First-principles data

rVV10 gives C3H7NO2 [P-1] (at 2 GPa) (remark: doubtful: two programs disagree under rVV10) a hole conductivity effective mass (directional harmonic mean) of 3.743 m_0.